YMgCu4 (F-43m), r2SCAN structure
functional: r²SCAN+SOC + Boltzmann transport with a constant mean free path
remark: the same calculation in r2SCAN missed its lab check
ordinary Hall coefficient R0 in the weak-field limit at 295 K (negative for electron-like carriers): -0.779 ×10⁻¹⁰ m³/C

MoGe₂ (Pnma), r2SCAN structure, axes b < a < c
functional: r²SCAN + Boltzmann transport with a constant relaxation time
remark: this method missed its lab check on Hall coefficients for a constant mean free path; a component's sign depends on the scattering that is assumed
ordinary Hall coefficient for B ∥ a and ωcτ ≪ 1 at 295 K (RH < 0 for electrons): -2.43 ×10⁻¹⁰ m³/C
ordinary RH at 295 K (H ∥ b, low-field limit, negative if electron-like): -83.8 ×10⁻¹⁰ m³/C
low-field ordinary Hall coefficient RH at 295 K for B ∥ c: -68.2 ×10⁻¹⁰ m³/C
low-field ordinary Hall constant at 295 K, averaged over field directions (positive if hole-like): -51.5 ×10⁻¹⁰ m³/C